DFT results

crystal	symmetry	system	method	remark	result
C6H2B2Cl2O4	P-1	-	HSE06+D3	-	lowest optical phonon at the zone centre (negative if imaginary) 47.72 cm⁻¹
zirconium chromium antimonide Zr6CrSb2	P-62m	[1-100] axis strained uniaxially by -1%	HSE06	-	volume 21.3 Å³/atom
ordered SnSe0.25S0.75	Pm	(010)-plane biaxial strain: -1.2%	HSE06	-	volume 25.1 Å³/atom
Pt2TiS2Se4	P-3m1	-	GFN1-xTB (tight binding)	doubtful: it relaxed to a cell whose proportions differ from the given one's by over 8%	density of states within about 0.2 eV of the Fermi level 1.197 states/eV per atom